Computed values

With HSE06, we obtain for neutral Al_i in MgPtAl in Pnma, orthorhombic (vs. pure elements, 24 atoms/cell) (remark: doubtful: it includes the strain energy of another functional's geometry) an energy of formation of 1.69 eV.